a regular Si-Si bond near the interface of Si4O5N2 on Si(001), 1.0 Å into the Si from interface 1, total charge 0, reaction: Si-Si + H2S → Si-SH + H-Si | DFT (r2SCAN) (remark: one path at one site in one model; not checked against measurements) | energy of the initial state with respect to the neutral site plus free H$_2$S: -0.05 eV | apparent reaction barrier measured from the isolated neutral site and gaseous H$_2$S: 1.58 eV | energy of the final state with respect to the neutral site plus free H$_2$S: 0.6 eV